Calculated properties

otherwise H-covered Si(001)-2×1 with rebonded SB steps, reaction BH3(g) → BH2* + H* (dissociative adsorption) at the two atoms of the upper terrace's last dimer (bare Si and bare Si), 4.73 nm² cell; RPBE//r2SCAN+rVV10 (remark: r2SCAN+rVV10 missed its lab check on barriers); activation barrier (from the adsorbed state) 0.07 eV; transition-state energy (relative to the separated reactants) -1.73 eV; reverse barrier 0.04 eV
amorphous SiO2 (4.1 OH/nm²), etch step (*O)3SiF + H2O(g) → (*O)2SiF(OH) + *OH (H2O breaking the Si-O back bond), at a site where one Si atom starts bonded to F at 1.58, O at 1.60, O at 1.61, O at 1.64 Å, 1.45 nm² cell; r2SCAN+rVV10 (remark: this method missed its lab check on barriers; a higher saddle may lie on the way; one patch of a glass that a learned potential made; one site of one small amorphous model; the reference surface relaxed to a lower form; the surface is metastable, as it has a lower form); activation barrier (from the adsorbed state) 1.32 eV; transition-state energy (relative to the separated reactants) 0.62 eV; reverse barrier 1.99 eV